3R-WS2 in R3m, sheet, 4 layers; optB88-vdW (remark: doubtful); EA 4.1 eV
InAl$_{2}$P$_{3}$ in Imm2, (010)-oriented surface, slab thickness = 5.9 Å; PBE+D3(BJ); EA 5.2 eV
2H-SnS2 in P-3m1, sheet, 5 layers; PBE+D3; EA 5.6 eV; vs experiment: SnS2 (P-3m1): electron affinity = 4.24 eV
YTaO4 in I-4m2, (100) surface, 4.0 Å film; revPBE; EA 2.3 eV
anticotunnite sodium sulfide, (001)-oriented surface, slab thickness = 8.3 Å; PBE+D4; EA 1.9 eV
α-magnesium bismuthide in P$\bar{3}$m1, (11$\bar{2}$0)-oriented surface, slab thickness = 4.7 Å; PBE; EA 3.5 eV
CrSBr in Pmmn, sheet, 1 layer; LDA; EA 5.8 eV
monoclinic NaOH in P21/m, (010) surface, 5.1 Å film; r²SCAN; EA 1.4 eV
BP in R-3m, (11-20) surface, 6.4 Å film; PBEsol; EA 4.9 eV
ordered ZnS$_{0.5}$Se$_{0.5}$ in R3m, (11$\bar{2}$0)-oriented surface, slab thickness = 5.9 Å; PBE; EA 3.7 eV
HfSSe in P2/m, ultrathin sheet, layer count 4; MS2; EA 5.3 eV
TiSiC$_{2}$ in P3m1, (11$\bar{2}$0)-oriented surface, slab thickness = 8.1 Å; PBE; EA 3.2 eV
B1 aluminum nitride, (001)-oriented surface, slab thickness = 8.1 Å; r²SCAN; EA 1.2 eV; vs experiment: AlN (P63mc): electron affinity = 1.9 eV
ordered CsBr$_{0.5}$I$_{0.5}$ in P4/mmm, (110)-oriented surface, slab thickness = 15.5 Å; PBEsol; EA 1.4 eV
orthorhombic zinc silicon nitride, (010)-oriented surface, slab thickness = 9.5 Å; HSE06; EA 3.2 eV
CsKMnH$_{6}$ in F$\bar{4}$3m, (110)-oriented surface, slab thickness = 9.0 Å; PBE; EA 3.0 eV
lanthanum borate (LaBO$_{3}$), (010) slab, ca. 8 Å thick, outermost oxygen exchanged for sulfur; r²SCAN; EA 3.3 eV
HfTiO4 in P21/m, (010) surface, 3.6 Å film; HSEsol; EA 3.6 eV
Bi2BrCl5, sheet; HSE06@PBE (remark: doubtful); EA 4.1 eV
Cd$_{2}$AsCl in P3m1, (11$\bar{2}$0)-oriented surface, slab thickness = 6.6 Å; WC; EA 4.3 eV
B1 zinc oxide, (001)-oriented surface, slab thickness = 6.4 Å; PBE; EA 4.3 eV; vs experiment: ZnO (phase not stated): electron affinity = 4.1 eV (from conduction band level)
rhombohedral bismuth triiodide in R$\bar{3}$, ultrathin sheet, layer count 3; LDA; EA 4.2 eV
α-lead fluoride, (010)-oriented surface, slab thickness = 7.7 Å; r²SCAN; EA 1.9 eV
wurtzite gallium arsenide in P6$_{3}$mc, (10$\bar{1}$0)-oriented surface, slab thickness = 13.8 Å; optB88-vdW; EA 4.3 eV; vs experiment: GaAs (cubic, F-43m): electron affinity = 4.07 eV